Calculated properties

* monoclinic SnMn16Ge (C2/m): r2SCAN meta-GGA mean distance between the tin site and the 12 closest atoms 2.659 Å